Calculated properties

We ran r²SCAN on Fe2Rh3Zn [P4/mmm, no. 123] and found that its formation energy from the elements is -0.36 eV/atom.
We ran r²SCAN on ZrRhZn4 [F-43m] and found that its formation energy from the elements is -0.37 eV/atom.
We ran r²SCAN on CuNiCoSe4 [Imma, no. 74] and found that its formation energy from the elements is -0.36 eV/atom.
When Li2PtP [R3m, no. 160] is calculated with r²SCAN, the formation energy from the elements is -0.81 eV/atom.
We ran r2SCAN+rVV10 on K2PbHgBr6 [R3, no. 146] and found that its formation energy from the elements is -1.24 eV/atom.
When RbInSnCl6 [P312, no. 149] is calculated with r2SCAN+rVV10, the formation energy from the elements is -1.55 eV/atom.
We ran r²SCAN on CaCo2Ga [P6_3/mmc, no. 194] and found that its formation energy from the elements is -0.16 eV/atom.
When UCrP [P2_1/m, no. 11] is calculated with r²SCAN, the formation energy from the elements is -0.70 eV/atom.
When FePd9In2 [P4/mmm, no. 123] is calculated with r²SCAN, the formation energy from the elements is -0.37 eV/atom.
When Cs5Tl9 [P-62m, no. 189] is calculated with r²SCAN, the formation energy from the elements is -0.20 eV/atom.
We ran r²SCAN on Ca2FeIr3Ge4 [P-4m2, no. 115] and found that its formation energy from the elements is -0.55 eV/atom.
We ran r2SCAN+U on AgPb2PuO6 [R3, no. 146] and found that its formation energy from the elements is -1.58 eV/atom.
We ran r²SCAN on Cs2LiIrH6 [P-3m1, no. 164] and found that its formation energy from the elements is -0.53 eV/atom.
When Sc11Ru4Sn9 [Cmmm, no. 65] is calculated with r²SCAN, the formation energy from the elements is -0.63 eV/atom.
We ran r²SCAN on Ca3Zn2Ga [P4/mmm] and found that its formation energy from the elements is -0.32 eV/atom.
We ran r²SCAN on LiPd6Si4 [P-6m2] and found that its formation energy from the elements is -0.63 eV/atom.